Simulation summary

| compound | symmetry | method | density of electronic states g(E) within roughly 0.4 eV on either side of the Fermi level [states/eV per atom] |
|---|---|---|---|
| monoclinic Al2B4N3P3 | Cm | DFT-r2SCAN | 0.079 |